Simulation summary

[CCSD(T)//ωB97X-D3(BJ)] the gas-phase dissociative electron attachment e⁻ + SiHMeCl2 → SiMeCl2⁻ + H (remark: not checked against measurements): Eth (thermochemical, 0 K) = 1.73 eV
[r2SCAN+rVV10] O-covered Ge(100) at 6.3 O atoms/nm², starting from the clean p(2×2) buckled-dimer surface, 1.28 nm² surface cell (remark: a rebuilt layer, which a real surface needn't reach; this method missed its lab check on level shifts): highest occupied energy level of the slab with respect to vacuum = -5.49 eV, conduction band minimum of the slab relative to vacuum = -5.07 eV
[one-shot HSE06 on r2SCAN+rVV10 orbitals and geometries] a free-standing (001) film of 6 cation layers cut from polar orthorhombic (Pca21) Hf0.5Zr0.5O2, polar axis c, Hf and Zr in alternate planes, with 1 HF taken up on each face per 26 Å² cell, faces named by its polarization as cut (remark: not checked against measurements): E_rel of the parent crystal (reference: bulk monoclinic P21/c) = 66.7 meV per cation
[LAK on r2SCAN geometries] amorphous In-Ga-Zn-O (In:Ga:Zn = 2:2:1), O atom (bonded to 1 In, 1 Ga and 1 Zn at 1.85 to 2.08 Å), undefected host, quenched structure no. 4 (remark: such values missed their lab check; a learned potential made the glass): nuclear quadrupole coupling constant C_Q of ¹⁷O = 4.56 MHz
[HSE06 on r2SCAN geometries] amorphous InGaZnO4 generated with a cooling rate of 270 K/ps, interstitial H (charge 0; as H on metal; nearest metals Zn at 1.8 Å, Ga at 2.0 Å, Zn at 2.7 Å, In at 3.1 Å and Ga at 3.1 Å) (remark: not checked against measurements; a learned potential made the glass; the structure isn't a minimum in HSE06; this form is never the stable one in HSE06): standard deviation of the full EPR spectrum due to In, Ga and H hyperfine splittings = 20.6 mT, standard deviation of the full EPR spectrum due to In, Ga and H hyperfine splittings excluding the largest-contributing nucleus = 7.7 mT, spin participation ratio (as a fraction of a cell of about 170 atoms) = 0.028
[r2SCAN with semicore states] amorphous In-Ga-Zn-O (In:Ga:Zn = 1:1:2), Ga atom (bonded to 4 O at 1.78 to 1.93 Å), undefected host, quenched structure no. 5 (remark: such values missed their lab check; a learned potential made the glass): ⁷¹Ga quadrupolar coupling constant C_Q = -26.1 MHz
[PBEsol + Boltzmann transport with a constant mean free path] Ca2SnGe2 (P4/mbm), geometry optimized at the r²SCAN level (remark: the same calculation in r2SCAN missed its lab check): weak-field ordinary Hall coefficient at 295 K with the magnetic field along the a axis = -0.311 ×10⁻¹⁰ m³/C, ordinary Hall coefficient R0 in the low-field limit (T = 295 K, H ∥ c, negative for electrons) = 7.79 ×10⁻¹⁰ m³/C, ordinary ⟨RH⟩ (295 K, B → 0, orientation average) = 2.39 ×10⁻¹⁰ m³/C
[r2SCAN+rVV10] W_3 on clean β-Si3N4(0001), most stable configuration found, no reaction with the surface (remark: this method missed its lab check; an atom lies within the surface; rests on an intact structure that is metastable against reacting with the surface; the surface is metastable, as it has a lower form): adatom detachment energy (one atom, final state an isolated adatom) = 0.39 eV
[detailed balance with unit sticking on rev-vdW-DF2] Al(CH3)F2(ads) on NiAl(110) with Al/Ni termination (remark: this method missed its lab check on binding energies): lg(k_des/s⁻¹) at T = 200 °C = -0.3, lg(k_des/s⁻¹) at T = 300 °C = 2.8, lg(k_des/s⁻¹) at T = 400 °C = 4.9
[DFT-r2SCAN] AlN (wurtzite), La content 8.33% of cation sites, (0001) thin film under +2% biaxial strain, one quasirandom Al44La4N48 supercell (remark: not checked against measurements): lattice parameter a = 3.248 Å, cell parameter c = 5.016 Å
[optB88-vdW//rev-vdW-DF2] cyclo[CCCCHCHCH] adsorbed on Ir(111) (remark: the same calculation in rev-vdW-DF2 missed its lab check): formation energy referenced to gas-phase CH4 and H2 = 7.04 eV
[DFT-HSE06] monoclinic ZrO2 (P2_1/c), tungsten-on-zirconium substitution (W_Zr), lowest-energy configuration for each charge state (remark: not checked against measurements): relaxation volume ΔV_rel of the 0 charge state = -3.4 Å^3
[TASK on r2SCAN geometries] 3C-SiC:P (F-43m, [P] = 3.0×10²¹ cm⁻³, 6.25% of Si sites), neutral dopants in a periodic supercell, undoped r2SCAN lattice parameters, without SOC (remark: not checked against measurements): EF − E_CBM = 1.005 eV
[scalar-relativistic r2SCAN] an isolated pair of neutral O and Mg atoms, lowest electronic state found, the interaction energy over the bare nuclei's repulsion (remark: not checked against measurements): screening function of the repulsive pair potential at 0.7 Å = 0.0448, screening function of the repulsive pair potential at 0.8 Å = 0.0332, screening function of the repulsive pair potential at 0.9 Å = 0.0250, screening function of the repulsive pair potential at 1 Å = 0.0177, screening function of the repulsive pair potential at 1.1 Å = 0.0111, screening function of the repulsive pair potential at 1.2 Å = 0.00603
[HSE06 on r2SCAN geometries] amorphous In-Zn oxide (In:Zn = 1:1), Zn atom (bonded to 4 O; 3.94 Å from the defect) at an O vacancy (charge +2; the missing O was bonded to 3 In and 1 Zn; nearest metals Zn at 2.1 Å, In at 2.2 Å, In at 2.5 Å, In at 2.7 Å and Zn at 3.4 Å) (remark: such values missed their lab check; a learned potential made the glass): ⁶⁷Zn C_Q = -7.5 MHz
[r2SCAN+rVV10//rev-vdW-DF2] the reaction H2O* + O* → 2 OH* on Si-terminated tetragonal MoSi2(112) precovered with 14.5 O per nm², 1.24 nm² cell (remark: not checked against measurements; the surface itself rearranges; the layer rearranges into a lower form than its reference; the layer has a lower arrangement that the search missed; may include a further rebuilding of the surface): reaction energy at infinite separation of the adsorbed species = 0.09 eV
[HSE06 ΔSCF on r2SCAN geometries] amorphous In-Ga-Zn oxide (In:Ga:Zn = 4:2:3), In atom (with a share of the trapped electrons; neighbours O at 2.09, 2.11, 2.16 and 2.30 Å; nearest metal In at 2.80 Å; 2.07 Å from the defect) at an O vacancy holding one H (charge -1; as H on metal; the missing O was bonded to 2 In and 1 Zn; nearest metals In at 1.7 Å, In at 2.1 Å, Zn at 2.1 Å, In at 3.4 Å and In at 3.5 Å) (remark: not checked against measurements; a learned potential made the glass; metals trap two of the electrons, and in HSE06 such forms are almost never as stable as charge +1; without the cell's charged background, about 0.2 eV higher per unit of positive charge): indium 3d core-level binding energy minus its mean value in the film without defects = -0.34 eV
[TASK] an O vacancy near the interface of amorphous HfO2 on amorphous Al2O3, 1.9 Å into the amorphous Al2O3 from interface 2, at a site bonded to 3 Al + 1 Hf (remark: one site in one model; a metastable level in HSE06; not converged with the cell's size; the same calculation in HSE06 missed its lab check): Fermi level above the amorphous HfO2 VBM at which charge states +1 and 0 have equal formation energy = 2.77 eV
[HSE06 ΔSCF] SiO2/4H-SiC (polar faces, model 4), C atom (bonded to 3 Si at 1.79 to 1.80 Å; 2.0 Å from the defect's centre; 5.9 Å into the 4H-SiC from the interface at the C face (000-1) of 4H-SiC) at a Si vacancy (charge -2; spin moment 2 μB; 3.9 Å into the 4H-SiC from the interface at the C face (000-1) of 4H-SiC) in a stack (remark: atoms' shifts narrowly missed their lab check; one small model of the interface; the mean of any spin-split line): C 1s chemical shift relative to the same atom in the absence of the defect = -2.61 eV
[RPBE + dilute-defect thermodynamics] Al3Li (Pm-3m), vacant aluminum site (Va_Al) (remark: not checked against measurements; defects are too plentiful for the dilute model): low-temperature effective formation energy at exact stoichiometry = 0.84 eV
[ωB97M-V/SMD//B3LYP-D4] NH3-mediated Ga–As bond hydrolysis in Ga(OH)2(H2O)–AsH2 (GaAs cluster model) in water, reactants plus 3 explicit H2O, etchant conc. 1 M, hydrolysis route (remark: this method missed its lab check; in ωB97M-V/SMD it lies below a neighboring minimum, so is no barrier from that side; includes the metal's uptake of water; the metal may hold too few waters): Gibbs free energy of TS2 (Ga–As bond cleavage) relative to the separated reactants at 25 °C = 32.6 kJ mol⁻¹
[r2SCAN+rVV10] phosphosilicate glass with one P to eight Si (modelled as Si32P4O74), reaction Si-O + HF → Si-F + H-O of one molecule with one Si-O bond, at one 1.63 Å bond picked for a low transition state, with the attacked Si bonded to 4 O, and the leaving O to 2 Si at an angle of 127° to the bond (remark: this method missed its lab check on reaction energies; the glass is a bond-switching model): Gibbs energy of reaction ΔrG (25 °C, all partial pressures 1 bar) = -0.01 eV, Gibbs energy of reaction ΔrG (400 °C, all partial pressures 1 bar) = 0.54 eV, Gibbs energy of reaction ΔrG (900 °C, all partial pressures 1 bar) = 1.24 eV
[RPBE] clean TiN(100) surface with an adsorbed Pt_2 cluster, most stable configuration found, no reaction with the surface (remark: the same calculation in r2SCAN+rVV10 missed its lab check): Eb/n relative to isolated adatoms (positive = attractive) = 0.22 eV, adatom detachment energy (one atom, final state an isolated adatom) = 0.44 eV, excess energy per atom relative to the bulk metal = 1.17 eV, mean adsorption energy per atom relative to free atoms (positive = exothermic) = 3.65 eV
[HSE06 on r2SCAN+rVV10 geometries] antipolar Pbca phase of ZrO2 with Gd substituted on 6.25% of the cation sites and 1.56% of the O sites vacant for charge compensation, epitaxial constraint: polar phase (001), biaxial strain +1%, orientation of lowest energy for this phase, 1 SQS, Zr30Gd2O63 (remark: not checked against measurements; 4f levels left out): calculated bandgap energy (counting any defect levels) = 4.95 eV
[DFT-HSE06] wurtzite AlN, interstitial tantalum atom (Ta_i), atoms exchanged with reservoirs of the pure elements (remark: a lower state may be missing; the guest may have taken a host atom's site; a hybrid suits this metal reservoir poorly; not checked against measurements): formation energy in the +4 charge state with the Fermi level at the valence band maximum = -0.47 eV
[ωB97X-D3(BJ)] the gas-phase insertion MoF5 + SiH2 → Mo(SiH2F)F4: r(Mo···F) in the product (cleaved bond) = 3.46 Å, BO_Mayer(Mo–F) of the broken bond in the product = 0.00, length of the newly formed Mo–Si bond in the product = 2.50 Å, product Mayer bond order for the newly created Mo–Si bond = 0.97, length of the newly formed Si–F bond in the product = 1.60 Å, product Mayer bond order for the newly created Si–F bond = 1.12
[DFT-r2SCAN] ZnO (P63mc), wurtzite structure, in shear on (10-11) along [-12-10], other stresses relaxed: minimum eigenvalue of the acoustic tensor at 24.5% shear strain = 8.5 GPa
[binary-encounter-Bethe (BEB) theory on Hartree-Fock orbitals with an ωB97M-V threshold] gaseous dmbd, name: 2,3-dimethyl-1,3-butadiene (remark: not checked against measurements): electron impact energy at maximum σ_ion = 74 eV
[unimolecular rate theory on PBE0-D3(BJ)] gaseous NbI3, 10 Pa in 100 Pa of N2 (remark: the same calculation in ωB97M-V missed its lab check on main-group rates): decadic logarithm of the maximum total rate coefficient for single-step unimolecular decomposition in s⁻¹ at 100 °C = -25.6, decadic logarithm of the maximum total rate coefficient for single-step unimolecular decomposition in s⁻¹ at 200 °C = -17.6, decadic logarithm of the maximum total rate coefficient for single-step unimolecular decomposition in s⁻¹ at 300 °C = -12.5, decadic logarithm of the maximum total rate coefficient for single-step unimolecular decomposition in s⁻¹ at 400 °C = -9.0, lower bound on the temperature at which the total one-step unimolecular decomposition rate reaches 0.01 s⁻¹ = 780 °C
[r2SCAN+SOC + Boltzmann transport with a constant mean free path] LaRu4P12 (Im-3), r2SCAN structure (remark: the same calculation in r2SCAN missed its lab check): ordinary Hall effect (OHE) coefficient at 295 K (weak field, negative for electrons) = 1.71 ×10⁻¹⁰ m³/C
[RPBE] Ti substituting for Co at the coincidence interface of Si-terminated CoSi2(111) with Ta-terminated WC-type TaN(0001), Γ = 1/0.86 atoms/nm², 7:12 interface supercell, twisted by 10.9°, TaN lattice strained -2.2% and -2.2% (remark: the same calculation in r2SCAN missed its lab check; an idealized interface, with no sites tried inside the TaN; the conductor would break within itself first): Rice-Wang change in work of separation per solute atom, solute on the CoSi2 fracture surface (negative if embrittling) = 0.58 eV
[RPBE//rev-vdW-DF2] elementary step SiHF3* + * → SiHF2* + F* on Mo(321) (remark: not checked against measurements): reaction energy at infinite separation of the adsorbed species = -1.96 eV